Compound; System; Method; Remark; Lowest stable charge [e]
monoclinic hafnium oxide; complex formed by a fluorine-for-oxygen substitution and a strontium-for-hafnium substitution (FO–SrHf); hybrid DFT (HSE06); shallow levels aren't counted; -1